DFT results

Formula; Case; Theory; Remark; Length of the shortest adsorbate-to-surface P-W bond [Å]
PH₃(ads) on the clean (001) surface of tetragonal W₂N isotypic with β-Mo₂N; coverage 0.68 per nm², intact; vdW-DF2; "the surface is metastable, as it has a lower form; at best metastable, as a reacted form is lower in r2SCAN+rVV10"; 2.55